Calculated properties

We ran DFT-r2SCAN on nitrogen incorporated in place of oxygen in an amorphous In-Zn-O network (In-to-Zn ratio of 1 to 2) (nearest neighbors of the original O atom: Zn (2.00 Å), In (2.08 Å), Zn (2.09 Å), In (2.09 Å)) (remark: a learned potential made the glass; not checked against measurements, and a related check on crystals missed; one site in one model; may include the glass's own relaxation; a lower form of another sort isn't counted) and found that its charge-state transition level (1+/1-) referenced to the VBM is 0.96 eV.
We ran DD-RSH-CAM on an As-on-Se substitution in orthorhombic germanium monoselenide (remark: may be too deep; this method missed its lab check) and found that its charge-state transition level (0/1-) referenced to the VBM is 0.22 eV.
When a Se-on-N substitution in tantalum(V) nitride (Ta3N5) [#63] (8f position, CN = 3 (Ta), average neighbour distance 2.01 Å) is calculated with DD-RSH-CAM (remark: this method missed its lab check), the charge-state transition level (3+/1+) referenced to the VBM is 1.12 eV and the charge-state transition level (3+/1+) under the CBM is 1.19 eV.
We ran HISS on a Mg-on-Cu substitution in cuprite dicopper oxide (spin magnetic moments of 0 and 1 μB in charge states +1 and 0, respectively) (remark: it has rearranged away from the named sites; this method missed its lab check) and found that its charge-state transition level (1+/0) referenced to the VBM is 2.14 eV and its charge-state transition level (1+/0) under the CBM is 0.71 eV.
When a Zr-on-Mg substitution in magnesium aluminum oxide spinel [#227] is calculated with r2SCAN with HSE06 band edges (remark: less sure for a partly filled d or f shell; the host's gap may be too narrow), the charge-state transition level (2+/1+) referenced to the VBM is 5.35 eV, the charge-state transition level (2+/1+) under the CBM is 1.83 eV, the charge-state transition level (1+/0) referenced to the VBM is 6.53 eV and the charge-state transition level (1+/0) under the CBM is 0.65 eV.
We ran DFT-HSE06 on Al on Si's site next to a vacancy of N in beta-Si3N4 [P63/m] (on the N site with 3 Si neighbours at a mean 1.73 Å, net spin 1 μB at charge +1 and 0 μB at charge 0) (remark: one charge is never the lowest (negative U)) and found that its charge-state transition level (1+/0) referenced to the VBM is 0.49 eV and its charge-state transition level (1+/0) under the CBM is 5.28 eV.
We ran r2SCAN with HSE06 band edges on an As-on-O substitution in lead zirconium oxide (PbZrO3) [#55] (4e Wyckoff site with mixed coordination by zirconium (2) and lead (2), ⟨d⟩ = 2.33 Å over all neighbours) (remark: an unsure finite-size correction; the host's gap is unsure; this method missed its lab check) and found that its charge-state transition level (7+/5+) referenced to the VBM is 1.23 eV and its charge-state transition level (7+/5+) under the CBM is 2.63 eV.
When a Li-on-Ga substitution in luzonite Ga3AlAs4 [#215] (alloy with ordered site occupancies) is calculated with DFT-HSE06 (remark: may be too deep), the charge-state transition level (0/1-) referenced to the VBM is 0.15 eV and the charge-state transition level (0/1-) under the CBM is 1.53 eV.
When Rh on a lattice site in germanium-I (charge-state-specific ground-state geometry) is calculated with DD-r2SCAN, the charge-state transition level (1+/0) referenced to the VBM is 0.31 eV, the linear pressure coefficient of ε(+1/0) − E_VBM is -2 meV/GPa and the d[E_C − ε(+1/0)]/dP is 50 meV/GPa.
When a Bi-on-Al substitution in Al2SbAs [#115] (alloy with ordered site occupancies) is calculated with DFT-HSE06 (remark: spin-orbit coupling matters here, and is left out; a charge may not be stable), the charge-state transition level (2+/1+) referenced to the VBM is 0.15 eV and the charge-state transition level (2+/1+) under the CBM is 1.19 eV.
When the Ni interstitial in rhombohedral perovskite lanthanum aluminum oxide is calculated with r2SCAN with HSE06 band edges (remark: not converged with the cell's size; a lower state may be missing; less sure for a partly filled d or f shell; r2SCAN misplaces the host's 4f levels; the carriers may be the host's own; a charge may not be stable; the host's gap may be too narrow), the charge-state transition level (3+/2+) referenced to the VBM is 0.46 eV and the charge-state transition level (3+/2+) under the CBM is 4.86 eV.
We ran HISS on the C interstitial in monoclinic zirconium oxide (net magnetization 1 μB (q = -1), 0 μB (q = -2), metastable geometry for q = -1) (remark: one charge is never the lowest (negative U); this method missed its lab check) and found that its charge-state transition level (1-/2-) referenced to the VBM is 3.87 eV and its charge-state transition level (1-/2-) under the CBM is 2.27 eV.